Calculated properties

* LuZnGaO₄ [R3m]: r2SCAN meta-GGA density 7.42 g/cm³, energy above competing phases 40 meV/atom, cohesive energy 5.44 eV/atom
* SrAg₂ [Imma]: OFR2 density 6.80 g/cm³, states at Fermi level 0.36 per eV per atom
* Zr₂TiRh₃ [Immm]: r2SCAN meta-GGA density 8.79 g/cm³, energy above competing phases -5 meV/atom, cohesive energy 6.28 eV/atom, states at Fermi level 0.39 per eV per atom
* Cd₄SiSe₆ [Cc]: r2SCAN+rVV10 density 5.52 g/cm³, energy above competing phases -15 meV/atom, cohesive energy 3.07 eV/atom [measured: density = 5.58 g/cm³ (α, monoclinic, X-ray density, X-ray diffraction)]
* CsCuO [I4/mmm]: r2SCAN meta-GGA density 4.80 g/cm³, energy above competing phases -52 meV/atom, cohesive energy 3.53 eV/atom
* HoZrCo4 [F-43m]: r2SCAN meta-GGA density 9.46 g/cm³, energy above competing phases 41 meV/atom, states at Fermi level 0.64 per eV per atom
* silicon-III: r2SCAN meta-GGA density 2.55 g/cm³, energy above competing phases 189 meV/atom, cohesive energy 4.48 eV/atom, states at Fermi level 0.04 per eV per atom [measured: density = 2.559 g/cm³ (Si-III (gamma), cubic, metastable, after pressure release); Si (diamond, Fd-3m): cohesive energy = 4.66 eV per atom (0 K)]
* MgBe₂ [P6/mmm]: r2SCAN meta-GGA density 1.86 g/cm³, energy above competing phases 338 meV/atom, cohesive energy 2.77 eV/atom, states at Fermi level 0.27 per eV per atom